Simulation summary

r2SCAN shifted to the HSE06 gap predicts that ordered Hf0.5Zr0.5O2 (Cmmm) has a RI (long-wavelength limit) of 2.04, a high-frequency dielectric constant ε∞ of 4.16, a refractive index n (λ = 589 nm) of 2.08, an optical anisotropy Δn in the long-wavelength limit of 0.109, an optical birefringence at 589 nm of 0.114 and an Abbe number of 39.

r2SCAN shifted to the HSE06 gap gives Li4CuOsO6 (C2) a RI (long-wavelength limit) of 2.84, a high-frequency dielectric constant ε∞ of 8.06, an optical anisotropy Δn in the long-wavelength limit of 0.755, an optical birefringence at 589 nm of 1.340, a direct-transition absorption onset at α = 1 × 10⁴ cm⁻¹ of 1.39 eV and a calculated absorption edge offset above Eg of 0.12 eV.